Computed values

| Crystal | Functional | Shortest bond from adsorbate Ti to surface N [Å] | Shortest bond from adsorbate Ti to surface Ti [Å] | Shortest bond from adsorbate N to surface Ti [Å] | Longest Ti-N bond length within the adsorbate [Å] | C-N bond length within the adsorbate [Å] |
|---|---|---|---|---|---|---|
| Ti(N(CH₃)₂)(NH)(ads) on TiN(100) (N/Ti termination) | rev-vdW-DF2 | 1.89 | 2.84 | 2.06 | 2.10 | 1.47 |